Calculated properties

HfO2, recoiling O atom, monoclinic baddeleyite structure, axes a < b < c, β = 99°, bonded to 3 Hf, 192-atom cell at 0 K, kicked about 3° off [100], 34° from pointing at a bonded neighbour, on a line that passes 1.1 Å from the O atom 2.8 Å ahead, one trajectory after a recoil of 27.1 eV by RPBE on r²SCAN geometries (remark: not checked against measurements) -> max. PE over trajectory frames (perfect lattice taken as zero) 18.70 eV